At the binary-encounter-Bethe (BEB) theory on Hartree-Fock orbitals with an ωB97M-V threshold level, gaseous Ni(MeCp)F (name: fluoro(methylcyclopentadienyl)nickel) (remark: not checked against measurements; its ionization threshold is unsure; Hartree-Fock's electronic state may differ from DFT's) shows an electron-impact ionization rate coefficient (Maxwellian electrons, kT = 2 eV) of 4e-16 m³/s, an electron-impact ionization rate coefficient (Maxwellian electrons, kT = 3 eV) of 2.9e-15 m³/s, an electron-impact ionization rate coefficient (Maxwellian electrons, kT = 5 eV) of 1.8e-14 m³/s and an electron-impact ionization rate coefficient (Maxwellian electrons, kT = 10 eV) of 9.4e-14 m³/s.

According to binary-encounter-Bethe (BEB) theory on Hartree-Fock orbitals with an ωB97M-V threshold, gaseous ZrF4(SMe2) (name: (dimethyl sulfide)tetrafluorozirconium) (remark: not checked against measurements; Hartree-Fock's electronic state may differ from DFT's) has an electron-impact ionization rate coefficient (Maxwellian electrons, kT = 2 eV) of 1.5e-16 m³/s, an electron-impact ionization rate coefficient (Maxwellian electrons, kT = 3 eV) of 1.4e-15 m³/s, an electron-impact ionization rate coefficient (Maxwellian electrons, kT = 5 eV) of 1.2e-14 m³/s and an electron-impact ionization rate coefficient (Maxwellian electrons, kT = 10 eV) of 7.6e-14 m³/s.

According to binary-encounter-Bethe (BEB) theory on Hartree-Fock orbitals with an ωB97M-V threshold, gaseous Mo(CF3)Cl5 (name: pentachloro(trifluoromethyl)molybdenum) (remark: not checked against measurements; Hartree-Fock's electronic state may differ from DFT's) has an electron-impact ionization rate coefficient (Maxwellian electrons, kT = 2 eV) of 2.5e-16 m³/s, an electron-impact ionization rate coefficient (Maxwellian electrons, kT = 3 eV) of 2.6e-15 m³/s, an electron-impact ionization rate coefficient (Maxwellian electrons, kT = 5 eV) of 2.1e-14 m³/s and an electron-impact ionization rate coefficient (Maxwellian electrons, kT = 10 eV) of 1.3e-13 m³/s.

At the binary-encounter-Bethe (BEB) theory on Hartree-Fock orbitals with an ωB97M-V threshold level, gaseous MoO(NH2)2 (name: diamidooxomolybdenum) (remark: not checked against measurements; Hartree-Fock's electronic state may differ from DFT's; a ground state's spin is unsure) shows an electron-impact ionization rate coefficient (Maxwellian electrons, kT = 2 eV) of 7.4e-16 m³/s, an electron-impact ionization rate coefficient (Maxwellian electrons, kT = 3 eV) of 3.9e-15 m³/s, an electron-impact ionization rate coefficient (Maxwellian electrons, kT = 5 eV) of 1.9e-14 m³/s and an electron-impact ionization rate coefficient (Maxwellian electrons, kT = 10 eV) of 8.3e-14 m³/s.

According to binary-encounter-Bethe (BEB) theory on Hartree-Fock orbitals with an ωB97M-V threshold, gaseous MoCpF2 (name: (cyclopentadienyl)difluoromolybdenum) (remark: not checked against measurements; Hartree-Fock's electronic state may differ from DFT's; a ground state's spin is unsure) has an electron-impact ionization rate coefficient (Maxwellian electrons, kT = 2 eV) of 5.7e-16 m³/s, an electron-impact ionization rate coefficient (Maxwellian electrons, kT = 3 eV) of 3.5e-15 m³/s, an electron-impact ionization rate coefficient (Maxwellian electrons, kT = 5 eV) of 2e-14 m³/s and an electron-impact ionization rate coefficient (Maxwellian electrons, kT = 10 eV) of 1e-13 m³/s.

According to binary-encounter-Bethe (BEB) theory on Hartree-Fock orbitals with an ωB97M-V threshold, gaseous GeCl3(OtBu) (name: (tert-butoxy)trichlorogermane) (remark: not checked against measurements) has an electron-impact ionization rate coefficient (Maxwellian electrons, kT = 2 eV) of 2.4e-16 m³/s, an electron-impact ionization rate coefficient (Maxwellian electrons, kT = 3 eV) of 2.7e-15 m³/s, an electron-impact ionization rate coefficient (Maxwellian electrons, kT = 5 eV) of 2.2e-14 m³/s and an electron-impact ionization rate coefficient (Maxwellian electrons, kT = 10 eV) of 1.4e-13 m³/s.

According to binary-encounter-Bethe (BEB) theory on Hartree-Fock orbitals with an ωB97M-V threshold, gaseous AlMe2(hfac) (name: (hexafluoroacetylacetonato)dimethylaluminium) (remark: not checked against measurements) has an electron-impact ionization rate coefficient (Maxwellian electrons, kT = 2 eV) of 2.6e-16 m³/s, an electron-impact ionization rate coefficient (Maxwellian electrons, kT = 3 eV) of 2.4e-15 m³/s, an electron-impact ionization rate coefficient (Maxwellian electrons, kT = 5 eV) of 1.8e-14 m³/s and an electron-impact ionization rate coefficient (Maxwellian electrons, kT = 10 eV) of 1.1e-13 m³/s.

At the binary-encounter-Bethe (BEB) theory on Hartree-Fock orbitals with an ωB97M-V threshold level, gaseous MoCl2I (name: dichloroiodomolybdenum) (remark: not checked against measurements; Hartree-Fock's electronic state may differ from DFT's) shows an electron-impact ionization rate coefficient (Maxwellian electrons, kT = 2 eV) of 4.2e-16 m³/s, an electron-impact ionization rate coefficient (Maxwellian electrons, kT = 3 eV) of 3.5e-15 m³/s, an electron-impact ionization rate coefficient (Maxwellian electrons, kT = 5 eV) of 2.3e-14 m³/s and an electron-impact ionization rate coefficient (Maxwellian electrons, kT = 10 eV) of 1.1e-13 m³/s.

At the binary-encounter-Bethe (BEB) theory on Hartree-Fock orbitals with an ωB97M-V threshold level, gaseous ZrCl4(SMe2) (name: tetrachloro(dimethyl sulfide)zirconium) (remark: not checked against measurements; Hartree-Fock's electronic state may differ from DFT's) shows an electron-impact ionization rate coefficient (Maxwellian electrons, kT = 2 eV) of 3.8e-16 m³/s, an electron-impact ionization rate coefficient (Maxwellian electrons, kT = 3 eV) of 3.8e-15 m³/s, an electron-impact ionization rate coefficient (Maxwellian electrons, kT = 5 eV) of 2.9e-14 m³/s and an electron-impact ionization rate coefficient (Maxwellian electrons, kT = 10 eV) of 1.6e-13 m³/s.

At the binary-encounter-Bethe (BEB) theory on Hartree-Fock orbitals with an ωB97M-V threshold level, gaseous ZnMe2(SMe2) (name: (dimethyl sulfide)dimethylzinc) (remark: not checked against measurements) shows an electron-impact ionization rate coefficient (Maxwellian electrons, kT = 2 eV) of 5.7e-16 m³/s, an electron-impact ionization rate coefficient (Maxwellian electrons, kT = 3 eV) of 4.1e-15 m³/s, an electron-impact ionization rate coefficient (Maxwellian electrons, kT = 5 eV) of 2.5e-14 m³/s and an electron-impact ionization rate coefficient (Maxwellian electrons, kT = 10 eV) of 1.3e-13 m³/s.

At the binary-encounter-Bethe (BEB) theory on Hartree-Fock orbitals with an ωB97M-V threshold level, gaseous WF(NH2) (name: amidofluorotungsten) (remark: not checked against measurements; Hartree-Fock's electronic state may differ from DFT's; a ground state's spin is unsure) shows an electron-impact ionization rate coefficient (Maxwellian electrons, kT = 2 eV) of 5.4e-16 m³/s, an electron-impact ionization rate coefficient (Maxwellian electrons, kT = 3 eV) of 3.1e-15 m³/s, an electron-impact ionization rate coefficient (Maxwellian electrons, kT = 5 eV) of 1.5e-14 m³/s and an electron-impact ionization rate coefficient (Maxwellian electrons, kT = 10 eV) of 6.6e-14 m³/s.

At the binary-encounter-Bethe (BEB) theory on Hartree-Fock orbitals with an ωB97M-V threshold level, gaseous Fe(C2Me2)(CO)3 (name: (2-butyne)tricarbonyliron) (remark: not checked against measurements; its ionization threshold is unsure; Hartree-Fock's electronic state may differ from DFT's) shows an electron-impact ionization rate coefficient (Maxwellian electrons, kT = 2 eV) of 5.4e-16 m³/s, an electron-impact ionization rate coefficient (Maxwellian electrons, kT = 3 eV) of 3.6e-15 m³/s, an electron-impact ionization rate coefficient (Maxwellian electrons, kT = 5 eV) of 2.2e-14 m³/s and an electron-impact ionization rate coefficient (Maxwellian electrons, kT = 10 eV) of 1.2e-13 m³/s.

According to binary-encounter-Bethe (BEB) theory on Hartree-Fock orbitals with an ωB97M-V threshold, gaseous RuI4 (name: ruthenium tetraiodide) (remark: not checked against measurements; its ionization threshold is unsure; Hartree-Fock's electronic state may differ from DFT's) has an electron-impact ionization rate coefficient (Maxwellian electrons, kT = 2 eV) of 1.4e-15 m³/s, an electron-impact ionization rate coefficient (Maxwellian electrons, kT = 3 eV) of 9.5e-15 m³/s, an electron-impact ionization rate coefficient (Maxwellian electrons, kT = 5 eV) of 5.1e-14 m³/s and an electron-impact ionization rate coefficient (Maxwellian electrons, kT = 10 eV) of 2.2e-13 m³/s.

At the binary-encounter-Bethe (BEB) theory on Hartree-Fock orbitals with an ωB97M-V threshold level, gaseous AlH(NEtMe) (name: (ethylmethylamido)hydridoaluminium) (remark: not checked against measurements) shows an electron-impact ionization rate coefficient (Maxwellian electrons, kT = 2 eV) of 8.8e-16 m³/s, an electron-impact ionization rate coefficient (Maxwellian electrons, kT = 3 eV) of 4.8e-15 m³/s, an electron-impact ionization rate coefficient (Maxwellian electrons, kT = 5 eV) of 2.4e-14 m³/s and an electron-impact ionization rate coefficient (Maxwellian electrons, kT = 10 eV) of 1.1e-13 m³/s.

At the binary-encounter-Bethe (BEB) theory on Hartree-Fock orbitals with an ωB97M-V threshold level, gaseous SiH3O (name: siloxy radical) (remark: not checked against measurements) shows an electron-impact ionization rate coefficient (Maxwellian electrons, kT = 2 eV) of 5.2e-17 m³/s, an electron-impact ionization rate coefficient (Maxwellian electrons, kT = 3 eV) of 6e-16 m³/s, an electron-impact ionization rate coefficient (Maxwellian electrons, kT = 5 eV) of 5.1e-15 m³/s and an electron-impact ionization rate coefficient (Maxwellian electrons, kT = 10 eV) of 3.1e-14 m³/s.

According to binary-encounter-Bethe (BEB) theory on Hartree-Fock orbitals with an ωB97M-V threshold, gaseous RhCl(PF3) (name: chloro(trifluorophosphine)rhodium) (remark: not checked against measurements; Hartree-Fock's electronic state may differ from DFT's; a ground state's spin is unsure) has an electron-impact ionization rate coefficient (Maxwellian electrons, kT = 2 eV) of 2.9e-16 m³/s, an electron-impact ionization rate coefficient (Maxwellian electrons, kT = 3 eV) of 2.4e-15 m³/s, an electron-impact ionization rate coefficient (Maxwellian electrons, kT = 5 eV) of 1.5e-14 m³/s and an electron-impact ionization rate coefficient (Maxwellian electrons, kT = 10 eV) of 8.1e-14 m³/s.

According to binary-encounter-Bethe (BEB) theory on Hartree-Fock orbitals with an ωB97M-V threshold, gaseous GeCl3(OMe) (name: trichloro(methoxy)germane) (remark: not checked against measurements) has an electron-impact ionization rate coefficient (Maxwellian electrons, kT = 2 eV) of 1.7e-16 m³/s, an electron-impact ionization rate coefficient (Maxwellian electrons, kT = 3 eV) of 1.9e-15 m³/s, an electron-impact ionization rate coefficient (Maxwellian electrons, kT = 5 eV) of 1.6e-14 m³/s and an electron-impact ionization rate coefficient (Maxwellian electrons, kT = 10 eV) of 9.5e-14 m³/s.

According to binary-encounter-Bethe (BEB) theory on Hartree-Fock orbitals with an ωB97M-V threshold, gaseous CS2 (name: carbon disulfide) (remark: not checked against measurements) has an electron-impact ionization rate coefficient (Maxwellian electrons, kT = 2 eV) of 3.2e-16 m³/s, an electron-impact ionization rate coefficient (Maxwellian electrons, kT = 3 eV) of 2.4e-15 m³/s, an electron-impact ionization rate coefficient (Maxwellian electrons, kT = 5 eV) of 1.4e-14 m³/s and an electron-impact ionization rate coefficient (Maxwellian electrons, kT = 10 eV) of 6.6e-14 m³/s.

According to binary-encounter-Bethe (BEB) theory on Hartree-Fock orbitals with an ωB97M-V threshold, gaseous POF3 (name: phosphoryl fluoride) (remark: not checked against measurements) has an electron-impact ionization rate coefficient (Maxwellian electrons, kT = 2 eV) of 2e-17 m³/s, an electron-impact ionization rate coefficient (Maxwellian electrons, kT = 3 eV) of 2.8e-16 m³/s, an electron-impact ionization rate coefficient (Maxwellian electrons, kT = 5 eV) of 2.9e-15 m³/s and an electron-impact ionization rate coefficient (Maxwellian electrons, kT = 10 eV) of 2.3e-14 m³/s.

At the binary-encounter-Bethe (BEB) theory on Hartree-Fock orbitals with an ωB97M-V threshold level, gaseous SiF3(OMe) (name: trifluoro(methoxy)silane) (remark: not checked against measurements) shows an electron-impact ionization rate coefficient (Maxwellian electrons, kT = 2 eV) of 3.3e-17 m³/s, an electron-impact ionization rate coefficient (Maxwellian electrons, kT = 3 eV) of 4.3e-16 m³/s, an electron-impact ionization rate coefficient (Maxwellian electrons, kT = 5 eV) of 4.5e-15 m³/s and an electron-impact ionization rate coefficient (Maxwellian electrons, kT = 10 eV) of 3.5e-14 m³/s.

At the binary-encounter-Bethe (BEB) theory on Hartree-Fock orbitals with an ωB97M-V threshold level, gaseous MoF3Cl2 (name: dichlorotrifluoromolybdenum) (remark: not checked against measurements; its ionization threshold is unsure; Hartree-Fock's electronic state may differ from DFT's) shows an electron-impact ionization rate coefficient (Maxwellian electrons, kT = 2 eV) of 1.5e-16 m³/s, an electron-impact ionization rate coefficient (Maxwellian electrons, kT = 3 eV) of 1.4e-15 m³/s, an electron-impact ionization rate coefficient (Maxwellian electrons, kT = 5 eV) of 1.1e-14 m³/s and an electron-impact ionization rate coefficient (Maxwellian electrons, kT = 10 eV) of 6.5e-14 m³/s.

According to binary-encounter-Bethe (BEB) theory on Hartree-Fock orbitals with an ωB97M-V threshold, gaseous SiFCl2Br (name: bromodichlorofluorosilane) (remark: not checked against measurements) has an electron-impact ionization rate coefficient (Maxwellian electrons, kT = 2 eV) of 1.5e-16 m³/s, an electron-impact ionization rate coefficient (Maxwellian electrons, kT = 3 eV) of 1.6e-15 m³/s, an electron-impact ionization rate coefficient (Maxwellian electrons, kT = 5 eV) of 1.3e-14 m³/s and an electron-impact ionization rate coefficient (Maxwellian electrons, kT = 10 eV) of 7.8e-14 m³/s.

At the binary-encounter-Bethe (BEB) theory on Hartree-Fock orbitals with an ωB97M-V threshold level, gaseous W(OMe)3 (name: trimethoxotungsten) (remark: not checked against measurements; Hartree-Fock's electronic state may differ from DFT's) shows an electron-impact ionization rate coefficient (Maxwellian electrons, kT = 2 eV) of 1.2e-15 m³/s, an electron-impact ionization rate coefficient (Maxwellian electrons, kT = 3 eV) of 6.1e-15 m³/s, an electron-impact ionization rate coefficient (Maxwellian electrons, kT = 5 eV) of 2.9e-14 m³/s and an electron-impact ionization rate coefficient (Maxwellian electrons, kT = 10 eV) of 1.3e-13 m³/s.

According to binary-encounter-Bethe (BEB) theory on Hartree-Fock orbitals with an ωB97M-V threshold, gaseous AlH3(NH3) (name: amminetrihydridoaluminium) (remark: not checked against measurements) has an electron-impact ionization rate coefficient (Maxwellian electrons, kT = 2 eV) of 3.6e-16 m³/s, an electron-impact ionization rate coefficient (Maxwellian electrons, kT = 3 eV) of 2.6e-15 m³/s, an electron-impact ionization rate coefficient (Maxwellian electrons, kT = 5 eV) of 1.5e-14 m³/s and an electron-impact ionization rate coefficient (Maxwellian electrons, kT = 10 eV) of 6.6e-14 m³/s.